Calculated properties

| Formula | Symmetry | Case | Theory | Remark | Result |
|---|---|---|---|---|---|
| α-alumina | - | C–Mg defect pair (C(O)–Mg(Al)), charge 0, spin 1/2, about C1 symmetry, nucleus: C with 1 O at 1.57 Å and 3 Al at 1.94 to 2.05 Å, part of the defect and with the most spin | r²SCAN on HSE06 geometries | - | net spin within the atom's Voronoi cell 0.700 electrons |
| zinc blende Si0.5Ge0.5 | #216 | Ag incorporated on the Si sublattice (Ag(Si)), an ordered alloy, charge +1, spin 1, about Cs symmetry, nucleus: Si with 4 Ge at 2.40 Å, 5.97 Å from the atom with the most spin, mean of 4 alike | PBEsol on HSE06 geometries | - | net spin within the atom's Voronoi cell 0.018 electrons |
| aluminum nitride | - | Ga–S defect pair (Ga(Al)–S(N)), charge 0, spin 1/2, about Cs symmetry, nucleus: Al with 4 N at 1.89 to 1.92 Å, 2.64 Å from the atom with the most spin, mean of 2 alike | DD-PBE0 on HSE06 geometries | - | net spin within the atom's Voronoi cell 0.078 electrons |
| zircon-type hafnium silicate | - | Sc incorporated on the Hf sublattice (Sc(Hf)), charge +1, spin 1, about C1 symmetry, nucleus: Hf with 8 O at 2.06 to 2.28 Å, 4.07 Å from the atom with the most spin | DFT-HSE06 | a lower, rearranged state exists | net spin within the atom's Voronoi cell -0.013 electrons; local s-channel spin population (PAW-sphere projection) -0.001 electrons; PAW-sphere p spin population of the atom -0.001 electrons; integrated d spin density inside the atomic PAW sphere -0.012 electrons |
| m-hafnium oxide | - | S–Y defect pair (S(O)–Y(Hf)), charge 0, spin 1/2, on the O site with 3 Hf at a mean 2.08 Å, about C1 symmetry, nucleus: Hf with 7 O at 2.06 to 2.27 Å and 1 S at 2.76 Å, 2.76 Å from the atom with the most spin | r²SCAN on HSE06 geometries | this charge is never the stable one | net spin within the atom's Voronoi cell -0.006 electrons |
| α-quartz silica | - | Ge–S defect pair (Ge(Si)–S(O)), charge +1, spin 1/2, about C1 symmetry, nucleus: Si with 3 O at 1.58 to 1.59 Å and 1 S at 2.18 Å, 2.18 Å from the atom with the most spin | PBEsol on HSE06 geometries | - | net spin within the atom's Voronoi cell -0.001 electrons |
| gallium arsenide | - | As–H defect pair (As(Ga)–H(i)), charge 0, spin 1/2, about C3v symmetry, nucleus: Ga with 4 As at 2.45 to 2.46 Å, 6.05 Å from the atom with the most spin, mean of 6 alike | PBEsol on HSE06 geometries | this charge is never the stable one | net spin within the atom's Voronoi cell 0.007 electrons |
| HfZrO4 | Pc | Si on Hf's site next to interstitial H, polar orthorhombic phase, Hf and Zr in alternate (001) planes, charge 0, spin 1/2, about C1 symmetry, nucleus: O with 1 Si at 1.64 Å, 1 Hf at 2.21 Å and 1 Zr at 2.22 Å, 1.64 Å from the atom with the most spin | r²SCAN on HSE06 geometries | this charge is never the stable one | net spin within the atom's Voronoi cell 0.071 electrons |